Crystal  Symmetry  System  Functional  Remark  Result
Si  -  substitutional arsenic dopant paired with an interstitial fluorine atom, charge +1, spin 1/2, about Cs symmetry, nucleus: Si with 1 F at 1.84 Å, 2 Si at 2.32 Å and 1 As at 2.40 Å, with the most spin  r2SCAN on HSE06 geometries  this charge is never the stable one; probably depends on the cell's size  Voronoi spin population of the atom 0.238 electrons
4H-SiC  P6₃mc  carbon-site chlorine paired with a silicon vacancy defect, 4H polytype, charge +2, spin 3/2, on the hexagonal site of Si and the quasi-cubic site of C, about Cs symmetry, nucleus: Si with 4 C at 1.85 to 1.90 Å, 1.85 Å from the atom with the most spin, mean of 2 alike  HSE  a state with opposed spins is lower; the ground state is unsure  Voronoi spin population of the atom 0.010 electrons; s contribution to the site's PAW-sphere spin magnetisation -0.004 electrons; p-orbital spin population in the atom's PAW sphere -0.009 electrons; d-orbital spin population in the atom's PAW sphere 0.011 electrons